compound  space group  case  theory  remark  result
SmNi3Zn9  C2/m, #12  -  r2SCAN  -  bulk modulus 115 GPa
LiWO3  R3c, #161  -  r2SCAN+rVV10  with most of the surface rearranged  elongation of the equilibrium shape 1.02; flatness of the equilibrium shape 1; share of the equilibrium shape on its main form of face 25 %; mean surface energy of the equilibrium shape 1.48 J/m²; formation energy of a 5 nm particle -2.194 eV per atom; sphericity of the equilibrium shape 0.97
Bi2Cd3Al2Te3  R3m  -  r2SCAN+rVV10  -  bulk modulus 44 GPa
pilsenite (Bi4Te3)  R-3m  -  r2SCAN+rVV10  -  bulk modulus 36 GPa
NbMoBN  Cmcm, #63  -  r2SCAN  -  density 8.44 g/cm³; cohesive energy 6.67 eV/atom; states at Fermi level 0.284 per eV per atom
Y6GaS5  C2/m, #12  neutral Ga vacancy (V_{Ga}), μ_Ga at the Ga-rich limit  r2SCAN+rVV10  -  formation energy 2.07 eV
La3Co  Pnma, #62  -  r2SCAN  -  volume 29.9 Å³/atom
Mn5Rh6Ga  Cmmm, #65  -  r2SCAN  -  formation energy -0.51 eV/atom
K2W2O7  P21/c  -  r2SCAN  -  formation energy -2.40 eV/atom
TiFePd6  P4/mmm  -  r2SCAN  -  largest atomic moment 3.64 μB; magnetisation 0.46 T; size of the spin polarisation at Fermi level 20 %; lead of parallel spins over the best other order 8 meV per magnetic atom
TaW  Fd-3m, #227  H at an interstitial site (H_{i})  r2SCAN  -  binding energy of one added H atom 0.02 eV; volume that one added H atom takes up 2.9 Å³; change of the cell's net moment with one H atom added 0.00 μB
Cs3AlTe3  P21/c, #14  -  r2SCAN+rVV10  -  bulk modulus 13 GPa
Y3BiO6  R-3, #148  Zn at an interstitial site (Zn_{i})  r2SCAN, against HSE06's band edges  -  defect's donor level, below the conduction-band bottom 2.43 eV; defect's acceptor level, above the valence-band top 2.48 eV; defect's deepest level, from the nearer band edge 1.41 eV
epsilon-Ag2V4O11  C2/m  -  DD-RSH-CAM with spin-orbit coupling  -  computed excess of the least direct gap over the band gap by DD-RSH-CAM 0.17 eV
Y2RhSi2  C2/m, #12  -  r2SCAN+rVV10  -  largest atomic moment 0.17 μB; magnetisation 0.07 T; size of the spin polarisation at Fermi level 29 %
Zr2TcIn  P4/mmm, #123  -  r2SCAN+rVV10  -  magnetic moment 0.00 μB/atom